ScAl [#221], Cl at a vacancy of Al near Al on Sc's site by DFT-PBEsol (remark: not checked against measurements; may depend on the cell's size) → formation energy relative to that of Cl on Sc's site -0.20 eV